First-principles data

- Al<sub>0.67</sub>Sc<sub>0.33</sub>N:Ca,Ti (8.33 and 8.33 cat%, respectively), layered hexagonal structure with the layers fixed flat, stress-free, one quasi-random Al24Sc16Ti4Ca4N48 cell: r2SCAN+rVV10 mean Bader charge of Al 2.50 e, mean Bader charge of Sc 1.88 e, mean Bader charge of Ti 2.05 e, mean Bader charge of Ca 1.40 e, mean Bader charge of N -2.16 e
- non-polar orthorhombic (Pbcn) HfO2 with Al on 9.38% of the cation sites and V on 9.38% of the cation sites, stress-free, one quasi-random Hf26Al3V3O64 cell: r2SCAN+rVV10 mean Bader charge of Al 2.60 e, mean Bader charge of Hf 2.73 e, mean Bader charge of V 2.38 e, mean Bader charge of O -1.34 e
- Zn-Ge codoped zincblende AlN with 4.17% and 4.17% of the cations replaced, respectively, stress-free, one quasi-random Al44Zn2Ge2N48 cell: r2SCAN+rVV10 mean Bader charge of Al 2.49 e, mean Bader charge of Ge 2.04 e, mean Bader charge of Zn 1.07 e, mean Bader charge of N -2.42 e
- Zn-Si codoped zincblende Al<sub>0.67</sub>Sc<sub>0.33</sub>N with 2.08% and 2.08% of the cations replaced, respectively, stress-free, one quasi-random Al30Sc16SiZnN48 cell: r2SCAN+rVV10 mean Bader charge of Al 2.48 e, mean Bader charge of Sc 1.86 e, mean Bader charge of Zn 1.04 e, mean Bader charge of Si 3.12 e, mean Bader charge of N -2.26 e
- Li-P codoped zincblende AlN with 8.33% and 8.33% of the cations replaced, respectively, stress-free, one quasi-random Al40Li4P4N48 cell: r2SCAN+rVV10 mean Bader charge of Al 2.49 e, mean Bader charge of P 3.43 e, mean Bader charge of Li 0.87 e, mean Bader charge of N -2.44 e